W-doped polar orthorhombic (Pca2_1) Hf0.5Zr0.5O2 with W on 12.5% of the cation sites and compensating vacancies on 6.25% of the cation sites, zero stress, one Zr14Hf12W4O64 SQS supercell, coherent switching path through the t-phase by r²SCAN (remark: the same calculation in r2SCAN+rVV10 missed its lab check; the polar phase is strongly distorted; the tetragonal structure is distorted; real films switch at far lower fields) => theoretical intrinsic coercivity from the steepest slope of the polarization-reversal path, forward 17.2 MV/cm, backward intrinsic coercive field (maximum-slope estimate from the switching path) 29.5 MV/cm
HfSi (hafnium monosilicide) [Pnma], Hf-rich by 0.2 at.% by r2SCAN + dilute-defect thermodynamics (remark: this method missed its lab check on diffusion in compounds) => sum of effective vacancy formation and migration energies for Hf vacancy diffusion along b at 300 °C 7.72 eV, sum of effective vacancy formation and migration energies for Si vacancy diffusion along b at 300 °C 1.17 eV, Ea = E_f + Em for diffusion along [010] mediated by Hf antisite-vacancy pairs at 300 °C, effective value 1.93 eV, effective activation energy for divacancy-mediated diffusion along the b axis at 300 °C (formation + migration) 5.68 eV, Ea^eff (Si_i, b axis, 300 °C), formation + migration 8.57 eV
shorted metal-ferroelectric-metal structure of Pca2_1 Hf0.5Zr0.5O2(111) with Ru(0001) as top and bottom electrodes, 6 cation planes thick, ordered alloy, hcp Ru strained to fit the film, abrupt single-domain model, polarization counted from cubic fluorite, with Si in place of all the outermost cations at its top interface, polarized away from the top interface, planes counted from the interface that the polarization points away from by r2SCAN+rVV10 (remark: not checked against measurements; the film became distorted at an interface) => out-of-plane polar cation–anion displacement in cation layer 1 0.13 Å, out-of-plane polar cation–anion displacement in cation layer 2 0.18 Å, out-of-plane polar cation–anion displacement in cation layer 3 0.18 Å, out-of-plane polar cation–anion displacement in cation layer 4 0.18 Å, out-of-plane polar cation–anion displacement in cation layer 5 0.18 Å, out-of-plane polar cation–anion displacement in cation layer 6 0.23 Å
hydroxylated monoclinic HfO2(-111), with 2.3 terminal OH and 2.3 bridging OH per nm², band of the O-H stretch of hydrogen-bonded OH bonded to two Hf (the higher in wavenumber of 2 such; one mode per cell) at the reacting site after the step O-H* + Hf(OMe)4 → O-Hf(OMe)3* + MeOH, 1.3 nm² cell by rev-vdW-DF2 (remark: the product may have lower forms) => average length of the stretching bonds 0.991 Å
3C-SiC [F-43m], O on C's site next to a vacancy of C, in its lowest form at each charge by r²SCAN (remark: not checked against measurements) => defect relaxation volume in charge state +2 at EF = E_VBM -1.5 Å3, ΔV_rel (q = +2, EF = EC) -2.4 Å3, lowest (most negative or least positive) strain derivative of the formation energy among defect orientations, (001) biaxial tension, charge state +2, Fermi level at the valence band maximum 9 meV/%, upper bound over defect orientations of the formation energy change per unit tensile biaxial strain in the (001) plane, charge +2, Fermi level at VBM 69 meV/%, dE_f/dε for uniaxial stress ∥ [110] (ε > 0 in tension, q = +2, EF = E_VBM, min. over orientations) -133 meV/%, formation energy change per unit tensile strain under [110] uniaxial stress, highest value over orientations, q = +2, EF at the valence band maximum 142 meV/%
the reaction MoO(NH2)* → Mo(NH)(OH)* on Mo/N-terminated β-Mo2N(001) by RPBE//rev-vdW-DF2 (remark: a much lower path may exist) => barrier height from the adsorbed reactant to the transition state 2.70 eV
rutile titania, Mg in an interstitial position, growth conditions chosen to minimise the dopant's formation energy, Mg chemical potential -2.63 eV referenced to the element by r2SCAN with HSE06 band edges (remark: a lower state may be missing; not checked against measurements) => defect formation energy ΔHD,q (q = +2, EF = EV) -4.40 eV, defect formation enthalpy with the Fermi energy at midgap -1.02 eV
isolated neutral Ca–Tc diatomic system, lowest state found, E(AB) − E(A) − E(B) by scalar-relativistic Hartree-Fock (remark: not checked against measurements) => interaction energy at a separation of 0.6 Å 876.5 eV, interaction energy at a separation of 0.7 Å 527.7 eV, interaction energy at a separation of 0.8 Å 314.4 eV, interaction energy at a separation of 0.9 Å 191.4 eV, interaction energy at a separation of 1 Å 121.2 eV, interaction energy at a separation of 1.1 Å 79.71 eV
Ge–H bond oxidation in Ge(GeH3)(OH)2-H (Ge cluster model) by aqueous HO2⁻, 3 additional explicit water molecules, 1 M etchant, single-step oxidation, alternative to the lowest pathway found by LC-ωPBE-D3(BJ)/SMD//B3LYP-D4 (remark: this method missed its lab check; ωB97M-V's barriers for Ge and SiGe are far above those from measured etch rates) => maximum Gibbs energy rise from the reactants or any minimum to a later transition state at 25 °C 155.0 kJ/mol
clean molybdenum (110) surface, ordered monolayer of the phosphonic acid C12H24F3O3P (R-PO(OH)2 → RPO3H* + ½ H2, R = 12,12,12-trifluorododecyl), surface density 4.09 molecules per nm², 2 in each cell by BEEF-vdW on rev-vdW-DF2 geometries (remark: not checked against measurements) => monolayer formation energy per molecule from the uncoated substrate and the vapor (negative values favorable) -2.96 eV, work function of the bare surface 4.80 eV
InGaZnO4 (amorphous, OH-terminated, rearranged) with Cl substituted for OH at an areal density of 5.2 nm⁻², lateral cell area of 1.16 nm² by r2SCAN+rVV10 (remark: a rebuilt layer, which a real surface needn't reach; one patch of a glass that a learned potential made) => ΔE_vac vs. the unmodified surface (referenced to the potential deep in the slab) 1.04 eV
planar-constrained hexagonal h-Al0.67Sc0.33N with 8.33% of the cations replaced by In, σ = 0, single SQS configuration, Al28Sc16In4N48 by r2SCAN+rVV10 => V per cation 22.61 Å3, ratio of the c to the a lattice parameter 1.253
a-ZrO2 between two TiN(001) contacts (5.2 extra O/nm²), Zr atom (bonded to 7 O at 2.05 to 2.29 Å; 3.6 Å into the amorphous ZrO2 from the electrode's outer plane) in a stack by PBEsol ΔSCF on r2SCAN geometries (remark: atoms' shifts narrowly missed their lab check; one small model of the interface; the shift's zero is unsure by a few tenths of an eV) => Zr 3d binding energy shift relative to the average in amorphous ZrO2 at 3 to 5.5 Å from the metal -0.22 eV, initial-state part of the Zr 3d XPS chemical shift, measured from the mean peak position 3–5.5 Å away from the metal in the amorphous ZrO2 -0.29 eV, final-state term of ΔEB(Zr 3d) relative to the mean line 3–5.5 Å from the metal in a-ZrO2 0.07 eV
one added water molecule (whole or as two hydroxyls) in amorphous In-Ga-Zn oxide (In:Ga:Zn = 3:1:1), at a site beside a void where it rests at charge 0 as two hydroxyls, with O bonded to Ga at 1.89 Å, In at 2.23 Å, and O bonded to Ga at 1.97 Å, In at 2.23 Å, Fermi level at the conduction band minimum, against water vapour by r²SCAN (remark: a learned potential made the glass; not checked against measurements, and a related check on crystals missed; without dispersion; one site in one model) => defect formation energy E^f[X^q] for q = 0 -1.01 eV
Si2N2O (disilicon dinitride oxide) [Cmc21], defect pair of a vacancy on the Si sublattice and F substituting for O, charge -2, spin 1/2, about C1 symmetry, nucleus: O with 2 Si at 1.61 to 1.63 Å, 2.78 Å from the atom with the most spin by r2SCAN on HSE06 geometries => ¹⁷O nuclear quadrupole coupling e²Qq/h -5.16 MHz, atomic spin population (Voronoi partitioning) -0.001 electrons
yttrium aluminum garnet (Y3Al5O12), C substituting for Al, at the 24d position, 4 × O at ⟨d⟩ = 1.77 Å by HSE06 (remark: the host's gap may be too narrow; this method missed its lab check) => (1+/1−) charge transition level above the VBM 5.09 eV, (1+/1−) charge transition level below the CBM 1.20 eV
amorphous InGaO_x (In/Ga = 1/2), In atom (with a share of the trapped electrons; neighbours O at 2.22, 2.27, 2.29, 2.31, 2.35 and 2.44 Å; nearest metal Ga at 2.62 Å; 2.78 Å from the defect) at interstitial H (charge -1; as a hydroxyl; nearest metals Ga at 2.3 Å, Ga at 2.6 Å, Ga at 2.7 Å, In at 2.8 Å and Ga at 3.1 Å) by r²SCAN (remark: not checked against measurements; a learned potential made the glass; metals trap two of the electrons, and in HSE06 such forms are almost never as stable as charge +1; includes a lasting rearrangement of the glass; without the cell's charged background, about 0.2 eV higher per unit of positive charge; with the core hole its sign may differ) => initial-state In 1s core-level binding energy shift relative to the In average in the defect-free film -0.05 eV, change in the atom's initial-state In 1s binding energy on introducing the defect 0.02 eV
gas-phase dissociative ionization e⁻ + ZrMeCl2 → ZrMeCl + Cl⁺ + 2 e⁻ by CCSD(T)//ωB97X-D3(BJ) (remark: not checked against measurements; a ground state's spin is unsure) => 0 K thermochemical limit for the reaction 18.33 eV
aqueous Ga-O scission with F⁻ as the etching species (GaF2(H2O)-OGa(OH)2(H2O) cluster for Ga2O3), 3 additional explicit waters, etchant concentration 1 mol/L, via initial coordination of the entering group to the metal by LC-ωPBE-D3(BJ)/SMD//B3LYP-D4 (remark: this method missed its lab check; the metal has fewer neighbors than in many solids, so may react far more easily than its film; the metal may hold too few waters; ωB97M-V's barriers on metals are below measured ones; forms with a further bridge, which can be much lower, were left out) => maximum Gibbs energy rise from the reactants or any minimum to a later transition state at 25 °C 28.8 kJ/mol, log₁₀(k_TST/s⁻¹) per bond (25 °C, [etchant] = 1 M) 7.8
adsorbed SiH2F2 on the Ru/Si-terminated (110) surface of CsCl-type RuSi by rev-vdW-DF2 (remark: some starts fell apart, so it may be short-lived) => ΔZPE of adsorption -0.04 eV, Bader charge on the adsorbate (net) 0.01 e, change in work function due to adsorption of one adsorbate per 0.97 nm² 0.30 eV, largest harmonic frequency of the adsorbed species 1764 1/cm
alpha-aluminium oxide, Fe substituting for Al, μ_tot(q = +1) = 2 μB, μ_tot(q = 0) = 3 μB, q = 0 in a metastable atomic configuration by r2SCAN + one-dimensional multiphonon theory with HSE06 coupling (remark: a lower electronic state was found; such values missed their lab check badly, and real capture can be far faster) => hole-capture cross section of the 0 charge state at room temperature, direct multiphonon process 7.9e-18 cm²
2×1-reconstructed clean Ge(001), neutral B atom on Ge's site, 1.28 nm² slab cell by r2SCAN+rVV10 => mean length of the B atom's bonds to the host (in the ninth atomic layer) 2.14 Å
Au(NH3)3(OH)²⁺ (aq), sq. planar, 2S + 1 = 1 by ωB97M-V/SMD//B3LYP-D4 with 12 explicit outer waters => total intrinsic atomic orbital (IAO) charge on the outer waters 0.29 e
reaction WO2Cl2* + Zn* → WO2Cl* + ZnCl* on the W(110) surface by harmonic transition-state theory on rev-vdW-DF2 (remark: this method missed its lab check on barriers; only an estimate, as no saddle converged) => 300 °C reverse rate constant per site at unit coverages, log10(k/s⁻¹) 8.5
Si(110) with a monolayer of H (one on each outermost Si atom), etch step (*Si)(*SiH)2SiH + HCl(g) → (*Si)(*SiH)2SiCl + H2(g) (HCl replacing H), periodic slab with a lateral area of 1.25 nm² by r2SCAN+rVV10 (remark: this method missed its lab check on barriers; includes a rearrangement after desorption) => overall activation energy (maximum energy rise from any state to any later state, desorption included) 1.36 eV
gaseous CHI⁻, doublet, anion of: iodomethylene by ωB97X-D3(BJ) => C–H separation 1.119 Å, C–I separation 2.242 Å, ∠H–C–I 95 deg
gaseous Co(CO)4, 10 Pa in N2 carrier gas at 100 Pa by unimolecular rate theory on CCSD(T)//PBE0-D3(BJ) (remark: the same calculation in ωB97M-V missed its lab check on main-group rates) => log10 of an upper bound on the total one-step unimolecular decomposition rate in s⁻¹ at 100 °C 6.0, log10 of an upper bound on the total one-step unimolecular decomposition rate in s⁻¹ at 200 °C 4.8, log10 of an upper bound on the total one-step unimolecular decomposition rate in s⁻¹ at 300 °C 3.4, log10 of an upper bound on the total one-step unimolecular decomposition rate in s⁻¹ at 400 °C 4.5
TiAl (titanium aluminide) [P4/mmm], free-standing (111) slab, 0.92 nm thick,, hkl and uvw in the 4-atom cell basis, number of atomic layers = 4, temperature 300 K, transport direction [1-10] by PBEsol on rescaled r2SCAN geometries (remark: not checked against measurements; functionals differ widely on its moments) => ballistic conductance per width G/W at -0.2 eV relative to the Fermi level 8.65 G₀/nm, ballistic conductance per width G/W at -0.1 eV relative to the Fermi level 8.45 G₀/nm, ballistic conductance per width G/W at +0.1 eV relative to the Fermi level 7.02 G₀/nm, ballistic conductance per width G/W at +0.2 eV relative to the Fermi level 6.94 G₀/nm
first transition state in the aqueous cleavage of the Sn-O bond of Sn(OH)3-OSi(OH)3 (a cluster model of a silicate of Sn) by H3PO4, 3 further explicit waters, etchant at 1 mol/L, a path on which the metal first binds the new group; at this point: Sn-O forms by ωB97M-V/SMD//B3LYP-D4 => Wiberg bond order (WBO) of the tin–oxygen bond to the leaving group 0.62, IAO atomic charge at the Sn centre 2.02 e, IAO charge q(O) of the leaving atom -1.02 e, Sn-O WBO (bond being formed) 0.04
surface reaction SiH3Br(a) → SiH3(a) + Br(a) on the Si termination of hexagonal MoSi2(10-11) by RPBE//rev-vdW-DF2 (remark: the saddle is mainly another motion than the bond's breaking; further bonds break past the saddle; the reactant is unbound in this method, so this means little) => barrier height from the adsorbed reactant to the transition state 0.34 eV
TiBr3(ads) → TiBr2(ads) + Br(ads) on Al-terminated Al3Ti(110) by harmonic transition-state theory on rev-vdW-DF2 (remark: this method missed its lab check on barriers; no saddle was found on the path) => 300 °C reverse rate constant per site at unit coverages, log10(k/s⁻¹) 12.5
coherent epitaxial V film on Al(111) by PBEsol (remark: the same calculation in r2SCAN+rVV10 missed its lab check on wetting) => incremental formation energy per atom of layer 1 vs. unstrained bulk metal (negative values indicate wetting) 1.04 eV, formation energy per atom of monolayer 2 relative to the unstrained bulk metal -0.21 eV, formation energy per atom of monolayer 3 relative to the unstrained bulk metal 0.14 eV, change in surface energy on adding the first monolayer, relative to the bulk metal 2.39 J/m², energy per atom to bury the first monolayer beneath the top substrate layer -1.15 eV